compound & space group & method & result \\
\hline
HfPdAl2 & P4/mmm & N12 & lowest optical phonon at the zone centre (negative if imaginary) 139.6 cm⁻¹ \\
Cu2CdZrS2Se2 & Fmm2 & HSE06 & calculated smallest direct gap 1.995 eV; hole mass (harmonic mean over directions) 1.025 m_e \\